DFT results

## rhombohedral GdKTe₂ (space group R-3m)
r2SCAN+rVV10 shifted to the HSE06 gap results
real part of the refractive index at 589 nm with the electric field perpendicular to c: 2.99
refractive index along the c axis at 589 nm: 2.62

## triclinic C₁₁H₉CuN₂O₆P (space group P-1)
r2SCAN+rVV10 shifted to the HSE06 gap results
refractive index for 589 nm light polarised at an angle of 39° to the a-axis: 1.58
real part of the refractive index at 589 nm with the electric field 40° off the b axis: 1.90
n at 589 nm along the indicatrix axis 52° from the crystallographic c axis: 1.99

## β-Zn₂P₂O₇
r2SCAN shifted to the HSE06 gap results
n at 589 nm along the indicatrix axis 13° from the crystallographic c axis: 1.69
n_b(589 nm): 1.72
refractive index for 589 nm light polarised at an angle of 28° to the a-axis: 1.72

## triclinic RhNiSe₆ (space group P-1)
r2SCAN shifted to the HSE06 gap results
n at 589 nm along the indicatrix axis 41° from the crystallographic c axis: 3.45
refractive index for 589 nm light polarised at an angle of 29° to the a-axis: 4.55
real part of the refractive index at 589 nm with the electric field 35° off the b axis: 4.73

## orthorhombic PuI₂Br (space group Immm)
r2SCAN+rVV10 shifted to the HSE06 gap results
refractive index for 589 nm light polarised parallel to the a-axis: 2.14
n_b(589 nm): 1.99
refractive index along the c axis at 589 nm: 2.00

## monoclinic UFr₂O₂S₂ (space group C2/m)
r2SCAN shifted to the HSE06 gap with spin–orbit coupling results
refractive index for 589 nm light polarised at an angle of 18° to the a-axis: 2.00
n at 589 nm along the indicatrix axis 11° from the crystallographic c axis: 2.16
n_b(589 nm): 2.48

## rhombohedral RuSr₃LiO₆ (space group R-3c)
r2SCAN shifted to the HSE06 gap results
real part of the refractive index at 589 nm with the electric field perpendicular to c: 2.21
refractive index along the c axis at 589 nm: 2.28

## CsZnF4 (space group C2/c)
r2SCAN shifted to the HSE06 gap results
n_b(589 nm): 2.20
refractive index along the c axis at 589 nm: 2.22
RI (589 nm, ⊥ bc plane): 4.99

## YIn4Br7 (space group C2/m)
r2SCAN+rVV10 shifted to the HSE06 gap results
n at 589 nm along the indicatrix axis 30° from the crystallographic c axis: 2.30
n_b(589 nm): 2.37
refractive index for 589 nm light polarised at an angle of 46° to the a-axis: 2.52

## monoclinic C₆H₁₀Ba₂O₁₂S₂ (space group P2₁/m)
r2SCAN+rVV10 shifted to the HSE06 gap results
n at 589 nm along the indicatrix axis 32° from the crystallographic c axis: 1.59
refractive index for 589 nm light polarised at an angle of 36° to the a-axis: 1.75
n_b(589 nm): 1.85

## V2(PO4)3 (space group P-1)
r2SCAN+U shifted to the HSE06 gap results
real part of the refractive index at 589 nm with the electric field 37° off the b axis: 2.37
n at 589 nm along the indicatrix axis 28° from the crystallographic c axis: 2.48
refractive index for 589 nm light polarised at an angle of 58° to the a-axis: 2.81

## Ca2HfH8 (space group Imm2)
r2SCAN shifted to the HSE06 gap results
refractive index for 589 nm light polarised parallel to the a-axis: 2.32
n_b(589 nm): 2.42
refractive index along the c axis at 589 nm: 2.34

## tetragonal Ca₂KCsSb₂ (space group P4mm)
r2SCAN+rVV10 shifted to the HSE06 gap results
real part of the refractive index at 589 nm with the electric field perpendicular to c: 2.84
refractive index along the c axis at 589 nm: 2.86

## tetragonal ZnBa₃ON₂ (space group P4/mmm)
r2SCAN shifted to the HSE06 gap results
real part of the refractive index at 589 nm with the electric field perpendicular to c: 2.29
refractive index along the c axis at 589 nm: 2.63

## monoclinic PaGaBaO₅ (space group C2/c)
r2SCAN shifted to the HSE06 gap results
refractive index for 589 nm light polarised at an angle of 27° to the a-axis: 1.86
n at 589 nm along the indicatrix axis 50° from the crystallographic c axis: 1.89
n_b(589 nm): 1.89

## monoclinic NiHgCl₅ (space group C2/c)
r2SCAN+U+rVV10 shifted to the HSE06 gap results
n at 589 nm along the indicatrix axis 45° from the crystallographic c axis: 1.93
n_b(589 nm): 2.36
refractive index for 589 nm light polarised at an angle of 26° to the a-axis: 2.49

## triclinic C₄H₁₂N₁₀O₈ (space group P-1)
r2SCAN+rVV10 shifted to the HSE06 gap results
refractive index for 589 nm light polarised at an angle of 12° to the a-axis: 1.47
n at 589 nm along the indicatrix axis 21° from the crystallographic c axis: 1.98
real part of the refractive index at 589 nm with the electric field 38° off the b axis: 2.72

## C8F8 (space group I41/a)
r2SCAN+rVV10 shifted to the HSE06 gap results
real part of the refractive index at 589 nm with the electric field perpendicular to c: 1.59
refractive index along the c axis at 589 nm: 1.77

## tetragonal AgBaPoF (space group P4/nmm)
r2SCAN+rVV10 shifted to the HSE06 gap results
real part of the refractive index at 589 nm with the electric field perpendicular to c: 3.00
refractive index along the c axis at 589 nm: 2.82

## GaPO4·H2O (space group C2/c)
r2SCAN shifted to the HSE06 gap results
n at 589 nm along the indicatrix axis 44° from the crystallographic c axis: 1.63
n_b(589 nm): 1.65
refractive index for 589 nm light polarised at an angle of 20° to the a-axis: 1.70

## trigonal TaGa₃Ca₃Si₂O₁₄ (space group P321)
r2SCAN shifted to the HSE06 gap results
real part of the refractive index at 589 nm with the electric field perpendicular to c: 1.78
refractive index along the c axis at 589 nm: 1.83

## monoclinic TaCa₂Na₃S₆ (space group C2/m)
r2SCAN shifted to the HSE06 gap results
RI at 589 nm (close to the ab-plane normal): 2.56
n_b(589 nm): 2.67
refractive index for 589 nm light polarised at an angle of 8° to the a-axis: 2.69

## tetragonal CuCsF₃ (space group I4/mcm)
r2SCAN shifted to the HSE06 gap results
real part of the refractive index at 589 nm with the electric field perpendicular to c: 1.58
refractive index along the c axis at 589 nm: 1.71

## triclinic Ta₃YO₉ (space group P1)
r2SCAN shifted to the HSE06 gap results
real part of the refractive index at 589 nm with the electric field 32° off the b axis: 2.11
refractive index for 589 nm light polarised at an angle of 22° to the a-axis: 2.12
n at 589 nm along the indicatrix axis 38° from the crystallographic c axis: 2.13